First-principles data

Formula  System  Method  Shortest Nb–Cl bond length (central atom to ligand) [angstrom]  Longest centre–ligand distance r$_{max}$(Nb–Cl) [angstrom]  Nb–S distance [angstrom]  Narrowest Cl–Nb–Cl angle [°]  Widest Cl–Nb–Cl angle [°]  Smallest angle subtended at niobium by its chlorine and sulfur neighbours [°]
gaseous NbCl5(SMe2)⁻  doublet, anion of: pentachloro(dimethyl sulfide)niobium  ωB97X-D3(BJ)  2.344  2.420  2.667  89  174  81